RuAl(110)/SiO₂(0001) coincidence interface (α-quartz, O-terminated), Ti on Al site, substituting for Al 0.6 Å from the interface plane, one solute atom per 1.26 nm², matched at 10:6 surface cells, rotated by 0°, SiO₂ strained by 1.1% and -1% by r2SCAN meta-GGA (remark: not checked against measurements; an idealized interface, with no sites tried inside the SiO2; the partner has distorted; may not be fully relaxed; the host has moments that may be an artifact; the interface was relaxed in a higher electronic state) -> segregation energy from substitutional solution in the RuAl bulk (negative when the solute is bound) 0.13 eV
Ti_Ru at the Σ5 (210)[001] STGB of CsCl-type RuAl, solute at the Ru site with the most free volume, 1 atom per 1.19 nm² by r2SCAN meta-GGA (remark: not checked against measurements) -> segregation energy from substitutional solution in the RuAl bulk (negative when the solute is bound) -1.92 eV
P substituting for Ru at the coincidence interface of RuAl(110) with Ti(0001), one solute atom per 1.26 nm², matched at 10:18 surface cells, rotated by 5.3°, Ti strained by -2.2% and -4.2% by RPBE (remark: not checked against measurements; an idealized interface, with no sites tried inside the Ti) -> E_seg,min (from a substitutional site in bulk RuAl, negative if bound) -0.38 eV